crystal  space group  case  theory  remark  result
HfSiO4  I41/amd  Bi on Hf's site, charge +1, atom: O with 1 Si at 1.65 Å, 1 Bi at 2.14 Å and 1 Hf at 2.26 Å, 2.1 Å from the defect  r2SCAN ΔSCF  such values missed their lab check  O 1s core-level shift (CLS) referenced to the ideal bulk crystal 0.54 eV; O 1s initial-state CLS vs. defect-free bulk 1.04 eV; screening contribution to the O 1s binding-energy shift with respect to the pristine crystal -0.50 eV
fluorinated wurtzite ZnO(10-10), with 11.9 F per nm²  -  O atom (in C5H7O2; bonded to C, and to 2 Zn of the surface) of reacted acetylacetone (enol) (split into C5H7O2 (on Zn) and H (on O)), coverage 0.75 per nm²  HSE06 ΔSCF on r2SCAN+rVV10 geometries  not checked against measurements; the surface is metastable, as it has a lower form; other products may be lower  core-level shift (CLS) of O 1s with respect to O bound to C in the free acetylacetone molecule 0.96 eV
amorphous Ga₂O₃ (a-Ga₂O₃)  -  O atom (of a hydroxyl; neighbours Ga at 1.89 Å (which has 4 O), Ga at 2.00 Å (4 O); H at 1.035 Å; 1.03 Å from the defect) at an O vacancy holding two H (charge +2; as one H on metal and a hydroxyl; the missing O was bonded to 3 Ga; nearest metals Ga at 1.8 Å, Ga at 1.8 Å, Ga at 2.3 Å, Ga at 2.9 Å and Ga at 3.3 Å)  LAK ΔSCF on r2SCAN geometries  a learned potential made the glass; without the cell's charged background, about 0.2 eV higher per unit of positive charge  O 1s core-level shift (CLS) from the mean O binding energy in the pristine film 0.81 eV
SiO₂/Si(001) under 1.5% biaxial compressive strain  -  added O atom (bonded to 2 Si at 1.62 Å with an angle of 155°; 8.1 Å into the Si from the interface) at interstitial O (charge 0; 8.1 Å into the Si from the interface) in a stack  r2SCAN ΔSCF on HSE06 geometries  atoms' shifts narrowly missed their lab check; one small model of the interface; includes this model's interface dipole  EB − ⟨EB⟩ for O 1s (average taken inside the amorphous SiO₂ without the defect) -1.96 eV
amorphous indium gallium zinc oxide with an atomic ratio of In:Ga:Zn = 2:3:1  -  O atom (neighbours Ga at 2.01 Å (which has 4 O), Zn at 2.07 Å (4 O), In at 2.18 Å (4 O), In at 2.25 Å (6 O); 1.93 Å from the defect) at an O vacancy with one H 4.2 Å away (charge -1; as H on metal; the missing O was bonded to 2 In and 2 Ga; the metals nearest to the vacant site are In at 1.6 Å, Zn at 1.8 Å, Ga at 1.9 Å, Ga at 3.1 Å and Ga at 3.6 Å)  r2SCAN ΔSCF  not checked against measurements; a learned potential made the glass; it may ionize in a larger cell; metals trap two of the electrons, and in HSE06 such forms are almost never as stable as charge +1; without the cell's charged background, about 0.2 eV higher per unit of positive charge  O 1s core-level shift (CLS) from the mean O binding energy in the pristine film -1.08 eV
Hf₀.₅Zr₀.₅O₂ on Si(001) with an interfacial SiO₂ layer  -  O atom (bonded to 2 Si at 1.59 to 1.72 Å with an angle of 149°; 2.3 Å from the defect's centre; 1.4 Å into the amorphous SiO2 from the Si/SiO2 interface at the channel's lower face) at interstitial H (charge -1; 2.5 Å into the amorphous SiO2 from the SiO2/Hf0.5Zr0.5O2 interface nearest the channel's lower face) in a stack  r2SCAN ΔSCF on HSE06 geometries  atoms' shifts narrowly missed their lab check; one small model of the interface; atoms move off their sites  O 1s CLS vs. the average BE in the interior of the defect-free a-SiO₂ layer atop the channel -1.36 eV
Si₄O₅N₂ layer on the (001) surface of silicon  -  O atom (bonded to 2 Si at 1.62 to 1.64 Å with an angle of 167°; 5.4 Å from the defect's centre; 0.5 Å into the amorphous Si4O5N2 from the interface) at an N vacancy (charge 0; spin moment 1 μB; 1.6 Å into the amorphous Si4O5N2 from the interface) in a stack  HSE06 ΔSCF  atoms' shifts narrowly missed their lab check; one small model of the interface; the mean of any spin-split line; the carrier is trapped on other atoms nearby  O 1s BE shift vs. the same atom without the defect -0.04 eV